oxygen vacancy (V_O) close to the interface between amorphous Al₂O₃ and amorphous InGaZn₄O₇, 3.8 Å into the amorphous InGaZn4O7 from interface 2, at a site bonded to 1 Ga + 1 In + 1 Zn
functional: HSE06
remark: one site in one model; this method missed its lab check
isotropic hyperfine coupling constant A_iso of the 115In nucleus with the most spin density, charge state +1: 6247.5 MHz